formula, symmetry, case, theory, remark, Seebeck coefficient at 900 K (doping 1e+18 per cm³) [μV/K], Seebeck coefficient at 900 K (doping 1e+19 per cm³) [μV/K], Seebeck coefficient at 900 K (doping 1e+20 per cm³) [μV/K], Seebeck coefficient at 900 K (doping 1e+21 per cm³) [μV/K]
Ag3TaTe4 (silver tantalum telluride), P-43m, conduction electrons, r2SCAN+SOC, "The undoped crystal's own electrons and holes change the coefficient by 10 μV/K or more up to 10¹⁸ per cm³ at 900 K, and the second set's often at heavier doping and lower temperature too. Those values hang on the gap, and on giving electrons and holes the same relaxation time. r2SCAN usually makes a gap too narrow. HSE06 gives these bands a gap of 1.75 eV", -714, -536, -338, -146